Calculated properties

otherwise unpassivated GaP(110) surface, reaction PHC(CH3)3* → PH* + H* + CH2C(CH3)2(g) (β-hydride elimination; the group's β H atom goes to a surface P atom that is bonded to its site) at two bonded surface atoms (Ga-PHC(CH3)3 and P-H), surface cell area 1.25 nm² by r2SCAN+rVV10 (remark: not checked against measurements) -> ΔE to the non-interacting products (reaction energy) 1.72 eV, reaction energy to the adsorbed products, before desorption 1.25 eV, energy required to desorb the gaseous product 0.47 eV
N2O* → N2* + O* on Cp-precovered Rh(111) (1.9 Cp/nm²), 1.57 nm² surface supercell by r2SCAN+rVV10//rev-vdW-DF2 (remark: not checked against measurements; the slab's lower magnetic state isn't used) -> surface reaction energy ΔE, each adsorbate in its own cell -2.53 eV